{"formula": "tetragonal Sc8 Ti1", "sg": "I4/mmm, #139", "xc": "r2SCAN", "cell volume per atom [Å³/atom]": 24.3}
{"formula": "tetragonal Ag1 Cs2 Cu1 F6", "sg": "I4/mmm, #139", "xc": "r2SCAN+U", "energy above hull (E_hull) [meV per atom]": 9, "D_calc [g/cm³]": 5.50}
{"formula": "Ra2SrIrO6", "sg": "Fm-3m", "xc": "r2SCAN", "cell volume per atom [Å³/atom]": 16.2}
{"formula": "K6Na14MgTl18", "sg": "Pm-3", "xc": "r2SCAN", "DOS at the Fermi level (SOC included) [per eV per atom]": 0.03}
{"formula": "Ba4Sc3O10", "sg": "I4/mmm", "xc": "r2SCAN", "resistivity × MFP, worst axis [×10⁻¹⁶ Ω m²]": 45.6, "current spin polarization [%]": -100}
{"formula": "monoclinic Ge1 O3 Rb2", "sg": "P2_1/c, #14", "xc": "r2SCAN shifted to the HSE06 gap", "n_∞": 1.62, "high-frequency dielectric constant": 2.61, "589 nm refractive index": 1.64, "long-wavelength birefringence": 0.024, "birefringence (λ = 589 nm)": 0.025, "Abbe coefficient": 46}
{"formula": "Cs4Li2BiSb", "sg": "P-6m2", "xc": "HSE06", "theoretical direct band gap [eV]": 1.01, "theoretical SOC-corrected band gap [eV]": 0.55, "theoretical minimum direct band gap with spin-orbit coupling [eV]": 0.55}
{"formula": "orthorhombic Be1 K1 O4 P1", "sg": "Pna2_1, #33", "xc": "r2SCAN", "C11 [GPa]": 74.2, "C12 [GPa]": 37.3, "C13 [GPa]": 48.5, "C22 [GPa]": 129, "C23 [GPa]": 29.2, "C33 [GPa]": 143}
{"formula": "ScRhIrSn", "sg": "I-4m2", "xc": "r2SCAN", "ε_2 at 0.5 eV excluding the intraband (Drude) term": 9.4, "ε_2 at 0.75 eV excluding the intraband (Drude) term": 10, "ε_2 at 1 eV excluding the intraband (Drude) term": 16, "ε_2 at 1.25 eV excluding the intraband (Drude) term": 15, "ε_2 at 1.5 eV excluding the intraband (Drude) term": 15, "ε_2 at 2 eV excluding the intraband (Drude) term": 18}
{"formula": "triclinic Cl1 P1 S5", "sg": "P1, #1", "xc": "r2SCAN+rVV10 shifted to the HSE06 gap", "n_∞": 2.16, "high-frequency dielectric constant": 4.65, "589 nm refractive index": 2.26, "long-wavelength birefringence": 0.427, "birefringence (λ = 589 nm)": 0.512, "Abbe coefficient": 15}
{"formula": "orthorhombic Ga1 Si3 Y2", "sg": "Imm2, #44", "xc": "r2SCAN", "Y-4d N(E_F) per eV per Y atom": 0.44, "Ga-4s N(E_F) per eV per Ga atom": 0.081, "Ga-4p N(E_F) per eV per Ga atom": 0.17, "Si-3p N(E_F) per eV per Si atom": 0.17}
{"formula": "cubic Ag1 Co2 Te4", "sg": "Fd-3m, #227", "xc": "r2SCAN", "ω_p [eV]": 2.99, "root-mean-square Fermi velocity [×10⁵ m/s]": 4.95, "resistivity–mean free path product (ρλ) [×10⁻¹⁶ Ω m²]": 27.9}